r2SCAN-D4//ωB97X-D3(BJ) gives the gas-phase abstraction SiBr4 + CH3 → SiBr3 + CH3Br (remark: the same calculation in ωB97M-V missed its lab check on activation energies; the saddle lies below the separated products) an activation enthalpy at 298 K relative to the separated reactants on the doublet surface of 67.8 kJ/mol.
PBE0-D3(BJ)//ωB97X-D3(BJ) gives the gas-phase ligand exchange Al(CH3CH(CH3)O)(CH3)2 + Si2H6 → AlH(CH3)2 + CH3CH(CH3)OSiH2SiH3 (remark: not checked against measurements; the saddle lies below the separated products) a Δ‡H at 298 K (singlet PES, referenced to separated reactants) of -6.0 kJ/mol.
ωB97M(2)//PBE0-D3(BJ) predicts that the gas-phase reaction Al(N(CH3)2)2(MeCp) → AlH(N(CH3)2)(MeCp) + CH3NCH2 (remark: the same calculation in ωB97M-V missed its lab check on main-group barriers) has a ΔH‡(298 K), single step of 180.5 kJ/mol.
PW6B95-D3(BJ)//ωB97X-D3(BJ) gives the gas-phase reaction Si(CH3)3(N(CH3)2) + SiH3OH → Si(CH3)3(OSiH3) + HN(CH3)2 (second reactant: a molecular model of a lone silanol, in its smallest model; surface modeled: silica) (remark: not checked against measurements) a Δ‡H at 298 K (singlet PES, referenced to separated reactants) of 42.9 kJ/mol.
PW6B95-D3(BJ)//ωB97X-D3(BJ) gives the gas-phase reaction NH3 + cyclo[OSiH2OSiH2OSiH2OSiH2] → NH2SiH2OSiH2OSiH2OSiH2OH (second reactant: a molecular model of a siloxane ring of four Si; surface modeled: silica) (remark: not checked against measurements) a Δ‡H at 298 K (singlet PES, referenced to separated reactants) of 116.4 kJ/mol.
CCSD(T)//PBE0-D3(BJ) predicts that the gas-phase reaction Ga(NMe2) → GaH + MeN=CH2 (remark: not checked against measurements; the saddle lies below the separated products) has a one-step activation enthalpy at 298 K of 151.6 kJ/mol.
PW6B95-D3(BJ)//ωB97X-D3(BJ) predicts that the gas-phase addition MoO2I2 + H2 → Mo(OH)2I2 (remark: not checked against measurements) has a Δ‡H at 298 K (singlet PES, referenced to separated reactants) of 212.9 kJ/mol.
r2SCAN-D4//ωB97X-D3(BJ) predicts that the gas-phase reaction MoOCl4 + SiF(OSiH3)3 → MoOCl3F + SiCl(OSiH3)3 (second reactant: a molecular model of a fluoride; surface modeled: silica) (remark: not checked against measurements) has a Δ‡H at 298 K (singlet PES, referenced to separated reactants) of 81.1 kJ/mol.
PBE0-D3(BJ) predicts that the gas-phase reaction SiH2(NEt2)2 → Si(NEt2)2 + H2 (remark: the same calculation in ωB97M-V missed its lab check) has a one-step activation enthalpy at 298 K of 284.4 kJ/mol and an entropy change from reactants to transition state at 298 K and 1 bar, one step of -4 J/(mol K).
r2SCAN-D4//PBE0-D3(BJ) gives the gas-phase reaction Al(NHMe)3 → AlH(NHMe)2 + HN=CH2 (remark: not checked against measurements; the saddle lies below the separated products) a one-step activation enthalpy at 298 K of 175.0 kJ/mol.
PBE0-D3(BJ) gives the gas-phase reaction Al(CH3CH(CH2)CH3)2(acac) → AlH(CH3CH(CH2)CH3)(acac) + CH3C(CH2)CH3 (acac: acetylacetonate) (remark: the same calculation in ωB97M-V missed its lab check on main-group barriers) a ΔH‡(298 K), single step of 193.8 kJ/mol and an Eyring activation entropy at 298 K and 1 bar (single step) of 1 J/(mol K).
r2SCAN-D4//PBE0-D3(BJ) predicts that the gas-phase reaction Cu(NEtMe) → Cu(NHMe) + C2H4 (remark: not checked against measurements; the program warned about an electronic state) has a one-step activation enthalpy at 298 K of 197.5 kJ/mol.
PW6B95-D3(BJ)//ωB97X-D3(BJ) gives the ligand-exchange pathway from AlH(CH3)2 + Si2H6 to AlH2(CH3) + CH3SiH2SiH3 in the gas phase (remark: not checked against measurements) a Δ‡H at 298 K (singlet PES, referenced to separated reactants) of 76.1 kJ/mol.
PBE0-D3(BJ) predicts that the gas-phase reaction Ge(OMe)2 → GeH(OMe) + HCHO (remark: not checked against measurements; the saddle lies below the separated products) has a one-step activation enthalpy at 298 K of 170.7 kJ/mol and an entropy change from reactants to transition state at 298 K and 1 bar, one step of 0 J/(mol K).
r2SCAN-D4//ωB97X-D3(BJ) predicts that the gas-phase abstraction TiI4 + H → TiI3 + HI (remark: the same calculation in ωB97M-V missed its lab check on activation energies) has an activation enthalpy at 298 K relative to the separated reactants on the doublet surface of -8.9 kJ/mol.
r2SCAN-D4//PBE0-D3(BJ) gives the gas-phase reaction SiMe(OMe)3 + NH3 → Si(NH2)(OMe)3 + CH4 (remark: not checked against measurements; the barrier from the reactants' complex may be much higher) a Δ‡H (one step, 298 K, from separated reactants) of 191.1 kJ/mol.
ωB97M-V//ωB97X-D3(BJ) gives the gas-phase reaction MoH2Cp2 + Si(NH2)3 → MoHCp2 + SiH(NH2)3 (second reactant: a molecular model of a K centre, which is a threefold Si with an unpaired electron; surface modeled: silicon nitride) (remark: not checked against measurements) an activation enthalpy at 298 K relative to the separated reactants on the doublet surface of -62.0 kJ/mol.
CCSD(T)//ωB97X-D3(BJ) gives the gas-phase abstraction pathway from TaF5 + SiH3 to TaF4 + SiH3F (remark: the same calculation in ωB97M-V missed its lab check on activation energies; strong spin-orbit coupling is left out; its basis overbinds saddles with such heavy atoms, so the barrier is probably too low) an activation enthalpy at 298 K relative to the separated reactants on the doublet surface of 14.6 kJ/mol.
PBE0-D3(BJ) predicts that the gas-phase reaction TaCl4(NHEt) → TaCl4(NH2) + C2H4 (remark: not checked against measurements) has a one-step activation enthalpy at 298 K of 278.4 kJ/mol and an entropy change from reactants to transition state at 298 K and 1 bar, one step of 9 J/(mol K).
ωB97M-V//PBE0-D3(BJ) predicts that the gas-phase reaction BH3 + HF → BH2F + H2 (remark: not checked against measurements; the barrier from the reactants' complex may be much higher) has a Δ‡H (one step, 298 K, from separated reactants) of 34.4 kJ/mol, an apparent Gibbs free energy barrier of the single step at 298 K and 1 bar, relative to infinitely separated reactants of 71 kJ/mol, an apparent Gibbs free energy barrier of the single step at 500 K and 1 bar, relative to infinitely separated reactants of 97 kJ/mol and an apparent Gibbs free energy barrier of the single step at 700 K and 1 bar, relative to infinitely separated reactants of 124 kJ/mol.
ωB97M-V//ωB97X-D3(BJ) gives the gas-phase reaction HfI4 + B(OH)(OSiH3)2 → Hf(OB(OSiH3)2)I3 + HI (second reactant: a molecular model of boron's hydroxyl; surface modeled: silica) (remark: not checked against measurements; another of the model's groups binds in the highest saddle, which may lie too low) a Δ‡H at 298 K (singlet PES, referenced to separated reactants) of 1.9 kJ/mol.
PBE0-D3(BJ)//ωB97X-D3(BJ) predicts that the gas-phase abstraction pathway from SiH2(CH3)2 + OH to SiH(CH3)2 + H2O (remark: the same calculation in ωB97M-V missed its lab check on activation energies) has an activation enthalpy at 298 K relative to the separated reactants on the doublet surface of -8.8 kJ/mol.
ωB97M-V//ωB97X-D3(BJ) gives the gas-phase reaction CH3CH2SH + SiF(OSiH3)3 → HF + Si(OSiH3)3(SCH2CH3) (second reactant: a molecular model of a fluoride; surface modeled: silica) (remark: not checked against measurements) a Δ‡H at 298 K (singlet PES, referenced to separated reactants) of 154.4 kJ/mol.
ωB97M(2)//PBE0-D3(BJ) predicts that the gas-phase reaction Zr(MeCp)2Me(OMe) + HF → Zr(MeCp)MeF(OMe) + MeCpH (remark: not checked against measurements; the barrier from the reactants' complex may be much higher) has a Δ‡H (one step, 298 K, from separated reactants) of 59.6 kJ/mol.